At the r2SCAN+U level, La2NiCoO6 (space group P21/c) shows a bulk modulus B_0 of 166 GPa. At the r²SCAN level, Ti₅Mn₄ (space group I4/mmm, #139) shows a bulk modulus B_0 of 83 GPa. At the PBEsol level, Hf₅Ni₇Cu₅Al₃ (space group R3m, #160) shows a bulk modulus B_0 of 168 GPa. At the r²SCAN level, V₂Os₂H₃ (space group Pbam, #55) shows a bulk modulus B_0 of 297 GPa. According to r2SCAN+rVV10, InVO4 (space group Cmcm) has a bulk modulus B_0 of 88 GPa. Experimentally, InVO4 (Cmcm) has a bulk modulus of 69 GPa (CrVO4-type). According to r2SCAN+rVV10, Mg₄(BN₂)(CN₂)₂F (space group P2₁/m, #11) has a bulk modulus B_0 of 92 GPa. At the r²SCAN level, FeCoNi₂B₂ (space group Fmm2, #42) shows a bulk modulus B_0 of 257 GPa. According to r²SCAN, Y₂Fe₈Os₃Be₆ (space group R-3m, #166) has a bulk modulus B_0 of 140 GPa. According to r²SCAN, RbBH₄ (space group P4₂/nmc, #137) has a bulk modulus B_0 of 15 GPa. Experimentally, RbBH4 (Fm-3m) has a bulk modulus of 14.5 GPa. At the r²SCAN level, Mo₅B₃ (space group I4/mcm, #140) shows a bulk modulus B_0 of 310 GPa. According to r²SCAN, TaCuSi (space group Pnma) has a bulk modulus B_0 of 207 GPa. At the r2SCAN+rVV10 level, ordered GaSe₀.₇₅S₀.₂₅ (space group P3m1, #156) shows a bulk modulus B_0 of 33 GPa. At the r²SCAN level, ScCo₂BeB₂ (space group P6/mmm, #191) shows a bulk modulus B_0 of 186 GPa. At the r2SCAN+U level, Co₂O₃ (space group C2/m, #12) shows a bulk modulus B_0 of 145 GPa. At the r²SCAN level, HfW₄C₅ (space group P6₃/mmc, #194) shows a bulk modulus B_0 of 367 GPa. At the r²SCAN level, MnAl2VS5 (space group P2/m) shows a bulk modulus B_0 of 33 GPa.